| crystal | space group | case | method | remark | result |
|---|---|---|---|---|---|
| bare Cu(111) vs. methylated amorphous SiO₂ standing in for SiOCH, σ(Si-CH₃) = 2.8 nm⁻², σ(OH) = 1.4 nm⁻² | - | initial uptake of AlCl3 after the inhibitor butanethiol (100 Pa; a layer with a one-molecule gap in each cell wherever it stays), precursor gas at 10 Pa | transition-state theory on rev-vdW-DF2//r2SCAN+rVV10 (no better than guessing on published processes) | this method missed its lab check on sticking probabilities; first steps on ideal surfaces, not a film's selectivity; one patch of a glass that a learned potential made; the limits are for a further step that takes 1 s or no time; the slab may have a lower form; this approach missed its lab check on selectivity; uptake on Cu(111) is rough | lower limit of log10 of the uptake-rate ratio Cu(111)/SiOCH at 150 °C -7.5; lower limit of log10 of the uptake-rate ratio Cu(111)/SiOCH at 250 °C -9.2; upper limit of log10 of the uptake rate on Cu(111) over that on SiOCH at 150 °C -4.2; upper limit of log10 of the uptake rate on Cu(111) over that on SiOCH at 250 °C -4.1 |
| clean monoclinic HfO₂(-111) surface | - | C atom (bonded to 3 H and Si; one of 6 alike) of intact adsorbed SiMe3(NHSiMe3), adsorption density 0.76 nm⁻² | PBEsol ΔSCF on r2SCAN+rVV10 geometries | its lab check passed, but had no case like this; at best metastable, as a reacted form is lower | C 1s binding energy (referenced to the vacuum level of the adsorbate-free surface, calibrated to one measured line) 289.88 eV |
| InGaZnO₄ (amorphous, quench rate = 270 K/ps) | - | O atom (bonded to 1 Ga and 2 Zn at 1.79 to 1.95 Å), undefected host, quenched structure no. 7 | r2SCAN with semicore states | such values missed their lab check; a learned potential made the glass | C_Q (e²qQ/h) of ¹⁷O 5.19 MHz |
| reaction ScBr* → Sc* + Br* on Al/Sc-terminated Al3Sc(111) precovered with 12.1 N per nm² | - | slab area 1.16 × 10⁻¹⁴ cm² per cell | rev-vdW-DF2 | this method missed its lab check on clean surfaces' barriers; the surface itself rearranges; the layer rearranges into a higher form than its reference, and a lower one may exist; the layer rearranges into a lower form than its reference; an adsorbed state may be short-lived; the layer has a lower arrangement that the search missed; the barrier may be too high, as the path starts above the reactants' lowest state; the saddle has no imaginary mode on a rigid slab; may include a further rebuilding of the surface | Ea of the reverse step, with the products adsorbed apart as the reference 0.64 eV |
| reaction Mo(C6H6)2* → Mo(cyclo[CCHCHCHCHCH])(C6H6)* + H* on Mo(110) precovered with 1.7 C6H6 per nm² | - | slab area 1.75 × 10⁻¹⁴ cm² per cell | harmonic transition-state theory on RPBE//rev-vdW-DF2 | may be too fast, as any rise to the separated fragments isn't counted; the reactant is unbound in this method, so this means little | lg(k_fwd/s⁻¹) at 200 °C 6.9; lg(k_fwd/s⁻¹) at 300 °C 7.9; lg(k_fwd/s⁻¹) at 400 °C 8.7 |
| W-doped Ir(100) (one substitutional dopant, site 3.8 Å below the surface) | - | - | rev-vdW-DF2 | this method missed its lab check on pure metals; the real surface reconstructs, unlike this one | substitution energy of W for Ir relative to bulk W and bulk Ir -0.95 eV |
| 2H-molybdenum disulphide | - | substitutional calcium on the molybdenum site, growth conditions chosen to minimise the dopant's formation energy, chemical potentials of -4.95 eV (Ca) and -2.97 eV (Mo) referenced to the elements | r2SCAN+rVV10 with HSE06 band edges | the defect may not keep this charge in a larger cell; an unsure finite-size correction; not checked against measurements | defect formation energy of the -4 charge state for EF at the valence band edge 9.37 eV |
| interstitial Mg in amorphous Al₂O₃ | - | charge state +2, averaged over the lowest-energy site in each cell | r2SCAN | a learned potential made the glass | net Bader charge of Mg 1.76 e; net spin moment 0 μB |
| gaseous ReOF⁺ | - | cation of: fluorooxorhenium | ωB97M-V//ωB97X-D3(BJ) | - | multiplicity of the most stable spin state 4 |
| gaseous Zr(NH2)(NMe2)2⁻ | - | singlet, anion of: amidobis(dimethylamido)zirconium | ωB97M-V//ωB97X-D3(BJ) | - | singlet–triplet electronic energy gap (ET − ES) 0.52 eV |
| gas-phase dissociation AlCpH⁺ → AlCp⁺ + H | - | - | ωB97M-V//ωB97X-D3(BJ) | not checked against measurements | dissociation energy D_0 3.49 eV |
| ThCr2Si2-type BaRh2As2 | I4/mmm | r2SCAN structure | LAK + Boltzmann transport with a constant mean free path | not checked against measurements | [ρ(B) − ρ(0)]/ρ(0) (orbital, B ⊥ J, mean of three axes, Bλ = 100 T nm) 0.91 %; [ρ(B) − ρ(0)]/ρ(0) (orbital, B ⊥ J, mean of three axes, Bλ = 1000 T nm) 32 %; orbital contribution to the longitudinal magnetoresistance at Bλ = 100 T nm, averaged over x, y and z 0.37 %; orbital contribution to the longitudinal magnetoresistance at Bλ = 1000 T nm, averaged over x, y and z 12 % |